H2C2O4-mediated scission of the Ta–O bond of the Ta2O5 cluster model TaO(OH)2-OTaO(OH)2 in water, 3 added explicit waters, c(etchant) = 1 mol/L, via initial addition of the new group to the metal; ωB97M-V/C-PCM//B3LYP-D4 (remark: this method missed its lab check; includes the metal's uptake of water; the metal may hold too few waters; forms with a further bridge, which can be much lower, were left out); ΔG_RC relative to isolated reactants (T = 25 °C) -104.0 kJ/mol; G(TS1) − G(separated reactants) for Ta–O formation at 25 °C -112.4 kJ/mol; ΔG(INT1) at 25 °C relative to separated reactants (scissile bond intact, incoming non-water ligand coordinated to the metal) -156.1 kJ/mol; G(TS2) − ΣG(isolated reactants) for the Ta–O bond-forming step at 25 °C -113.3 kJ/mol; Gibbs free energy of the second intermediate (bond intact, new non-water ligand on the metal) relative to the separated reactants at 25 °C -195.3 kJ/mol; Gibbs free energy of TS3 (2 H transfers) relative to the separated reactants at 25 °C -132.9 kJ/mol